First-principles data

aqueous conversion of [Sr(H3SiO4)(H2O)6]⁺ (distorted dodecahedral, singlet, ligand bound by 1 O and 1 OH, protonated at O ×2 and coordinated O) to [Sr(H3SiO4)(H2O)7]⁺ (dodecahedral, singlet, ligand bound by 1 O, protonated at O ×3), balanced by liquid water; ligand, in any protonation state: silicate by r²SCAN-D4/SMD//B3LYP-D4 with no outer waters (remark: not checked against measurements) → standard Gibbs energy change at 25 °C 1.9 kJ/mol
a-InGaZnO<sub>4</sub> obtained at a quenching rate of 270 K ps⁻¹, In atom (bonded to 6 O; 3.58 Å from the defect) at an O vacancy holding one H (charge -1; as H on metal; the missing O was bonded to 1 In, 1 Ga and 1 Zn; nearest metals Zn at 1.6 Å, In at 2.0 Å, Ga at 2.5 Å, Zn at 3.1 Å and Zn at 3.5 Å) by r²SCAN (remark: such values missed their lab check, which had only other elements; a learned potential made the glass; it may ionize in a larger cell; metals trap two of the electrons, and in HSE06 such forms are almost never as stable as charge +1; includes a lasting rearrangement of the glass) → quadrupole coupling C_Q of ¹¹⁵In 314 MHz, field-gradient asymmetry η 0.35
the gas-phase dissociative ionization e⁻ + SnFCl3 → SnCl3⁺ + F + 2 e⁻ by PBE0-D3(BJ)//ωB97X-D3(BJ) (remark: not checked against measurements) → thermochemical threshold energy at 0 K 13.11 eV
monoclinic HfO2 (space group P21/c), interstitial Li, charge 0, spin 1/2, about C1 symmetry, nucleus: Hf with 7 O at 2.05 to 2.26 Å and 1 Li at 2.43 Å, with the most spin by DD-PBE0 on HSE06 geometries (remark: hardly checked against measurements for such a metal; this charge is never the stable one; the orbital term is left out, and may be large; the isotropic part lacks core polarization) → isotropic ¹⁷⁷Hf hyperfine coupling a -9.88 MHz, axial ¹⁷⁷Hf hyperfine coupling b (A∥ = a + 2b) 8.09 MHz
SiHF adspecies on the Si termination of CoSi<sub>2</sub>(111) by rev-vdW-DF2 → shortest bond from adsorbate Si to surface Co 2.24 Å, shortest bond from adsorbate Si to surface Si 2.50 Å, F-Si bond length within the adsorbate 1.61 Å, Si-H bond length within the adsorbate 1.49 Å
amorphous ternary oxide containing gallium and zinc in a mole ratio of 1 to 2, Zn atom (bonded to 4 O; 3.54 Å from the defect) at interstitial H (charge +1; as a hydroxyl; nearest metals Zn at 2.3 Å, Ga at 2.4 Å, Ga at 2.8 Å, Zn at 3.0 Å and Zn at 3.1 Å) by r²SCAN (remark: such values missed their lab check; a learned potential made the glass; includes a lasting rearrangement of the glass) → quadrupole coupling C_Q of ⁶⁷Zn -4.9 MHz, field-gradient asymmetry η 0.78
a free-standing (111) film of 5 cation layers cut from monoclinic (P21/c) Hf0.5Zr0.5O2, Hf and Zr in alternate planes, with 4 H2O taken up on each face per 49 Å² cell by r²SCAN+rVV10 (remark: not checked against measurements; sensitive to the arrangement of H) → mean bond length of O bound to 3 cations (at the face with the lower vacuum level) 2.11 Å, mean Bader charge of O bound to 3 cations (at the face with the lower vacuum level) -1.31 e, mean bond length of O bound to 4 cations (at the face with the lower vacuum level) 2.18 Å, mean Bader charge of O bound to 4 cations (at the face with the lower vacuum level) -1.35 e, mean bond length of OH bound to 1 cation (at the face with the lower vacuum level) 2.13 Å, mean Bader charge of OH bound to 1 cation (at the face with the lower vacuum level) -0.70 e
gaseous WO2(OiPr)2, name: diisopropoxodioxotungsten by ωB97M-V//ωB97X-D3(BJ) → O 2p share of the orbital emptied by vertical ionization 97 %, root-mean-square radius of the orbital emptied by vertical ionization 1.7 Å
Cl-passivated Ge(111), reaction SiH2Cl2(g) + Cl* → H* + SiHCl3(g) (exchange with a surface group; the two bonds swap partners) at a surface Ge atom, periodic surface cell, 1.25 nm² by HSE06-D3(BJ)//r²SCAN+rVV10 (remark: not checked against measurements) → adsorption energy before reaction (negative if bound) -0.30 eV, reaction energy (from the separated reactants to the separated products) -0.28 eV, reaction energy (from the separated reactants to the adsorbed products, before desorption) -0.68 eV, desorption energy of the gaseous product 0.40 eV
rutile TiO2 with 2 Al for Ti and 2 Ta for Ti in 8 formula units, lowest arrangement found, stress-free, space group Imma by r²SCAN+rVV10 (remark: not checked against measurements) → largest displacement of O from its ideal site 0.07 Å
gas-phase electron–ZrOBr collision process yielding the ZrO⁺ fragment ion, a neutral Br atom and 2 free electrons by ωB97M-V//ωB97X-D3(BJ) (remark: not checked against measurements) → thermochemical threshold energy at 0 K 10.76 eV
the CsCl-type NiAl(110) / 15 atomic planes of Ta-terminated rock-salt TaN(111) / CsCl-type NiAl(110) junction, listed from the bottom up, matched at 8:11:8 surface cells, strained by up to 2.4%, each crystal's close-packed rows turned from the last one's by 8° then 8° by PBEsol + Landauer transport (remark: the same calculation in r2SCAN missed its lab check on sharp joins of pure metals; an idealized interface; a layer is distorted or partly rebuilt; a lower structure may exist) → specific resistance 3.25 fΩ m², mean electron reflection probability 77.0 %, Landauer conductance per area 0.2372 ×10¹⁵ S/m²
densified amorphous SiO2, one He atom, at one cell's bottleneck, in a ring of 10 Si and 10 O atoms, centred 1.9 Å from the nearest atom of the undisturbed glass, closest contact He to O 2.16 Å by PBE0-D3(BJ) on r²SCAN+rVV10 geometries (remark: not checked against measurements; the glass is a bond-switching model) → barrier to permeation (highest point of the easiest path through the glass, relative to the free gas) 0.49 eV, barrier to diffusion (highest point of the easiest path through the glass, relative to the lowest site) 0.52 eV
bare ruthenium(0001), reaction Ru(C6H6)(chd) → C12H13Ru* + H* (by C-H scission; Ru(C6H6)(chd) = (benzene)(1,3-cyclohexadiene)ruthenium) at a full inhibitor layer of (dimethylamino)trimethylsilane (bound by SiMe3(NMe2) → SiC5H14N* + ½ H2; 1.9 per nm²), less one molecule per cell,, A = 1.57 nm², P = 10 Pa by transition-state theory on rev-vdW-DF2//r²SCAN+rVV10 (remark: not checked against measurements; a higher saddle may lie on the way; with estimated vibrations) → Arrhenius activation energy of the reaction from the adsorbed state (250 °C) 0.05 eV, log10 of the rate constant of the reaction from the adsorbed state in s⁻¹ (250 °C) 12.6, log10 of the reverse rate constant in s⁻¹ (250 °C) 9.5, log10 of the reaction probability per collision (250 °C) 0.0
gas-phase DEA reaction SO<sub>2</sub>I<sub>2</sub> + e⁻ → SOI<sub>2</sub> + O⁻ by PBE0-D3(BJ)//ωB97X-D3(BJ) (remark: not checked against measurements) → thermochemical threshold energy at 0 K 2.60 eV
hydroxylated wurtzite ZnO(0001), with 5.6 bridging OH per nm², surface Zn atom (bonded to 4 O; 1.3 Å below the adsorbate-free surface's top heavy atom; one of 3 alike) beside reacted GaMe3 (split into C2H6Ga (on O) and CH3 (on Zn)), coverage 0.92 per nm² by r²SCAN ΔSCF on r²SCAN+rVV10 geometries (remark: its lab check passed, but had no case like this; the slab has an unscreened polarization field; the slab's own field lowers the top's lines by roughly 0.2 eV against the substrate's; its calibration, in a metal, may not carry over; other products may be lower) → core-level Zn 2p3/2 binding energy (from the vacuum level of the adsorbate-free surface, calibrated to one measured line) 1024.70 eV